We ran r2SCAN on Ta2ZnAl (Amm2) and found that its electronic density of states near the Fermi level (within about 0.2 eV) is 0.432 states/eV per atom and its mean magnitude of the group velocity on the Fermi surface is 4.213 10⁵ m/s. When Ti2NbSb (P4/mmm) is calculated with LDA, the lowest zone-center optical phonon frequency (negative if imaginary) is 142.4 cm⁻¹. We ran optPBE-vdW on Cu2Al2SO3 (Cm) and found that its volume per atom is 12 Å^3/atom. When B2 NiMn is calculated with r2SCAN+SOC, the magnetic moment is 2.4 μB/atom. When InGa5P5Sb (P3m1) is calculated with HSE06, the theoretical minimum vertical band gap is 0.491 eV. When hexagonal InGaO3 (P63/mmc) (+1.5% shear strain between [0001] and [11-20]) is calculated with r2SCAN, the E(ε) − E(0) is 0.822 meV/atom and the shearing stress is 1.526 GPa. When SrLu2S2H4 (I4/mmm) (+1% uniaxial strain along [100], other dimensions held) is calculated with AM05, the E(ε) − E(0) is 0.712 meV/atom and the applied uniaxial stress (σ > 0 for tension) is 1.586 GPa. When BaSr2CaSe4 (P2/m) (-3% uniaxial strain along [100], other dimensions held) is calculated with r2SCAN, the applied uniaxial stress (σ > 0 for tension) is -2.588 GPa. When chalcopyrite CdSiP2 (+1% biaxial strain in the (100) plane) is calculated with LDA, the volume per atom is 21 Å^3/atom. When PdIn (Pm-3m) (-0.8% uniaxial strain along [110]) is calculated with PBEsol, the electronic density of states near the Fermi level (within about 0.2 eV) is 0.344 states/eV per atom, the mean magnitude of the group velocity on the Fermi surface is 10.09 10⁵ m/s, the E(ε) − E(0) is 0.220 meV/atom and the applied uniaxial stress (σ > 0 for tension) is -0.733 GPa. When BaMgC4 (Cmmm) is calculated with PBEsol, the volume per atom is 19 Å^3/atom. When TiSi3C4 (Amm2) is calculated with TASK, the theoretical E_gap is 2.1 eV.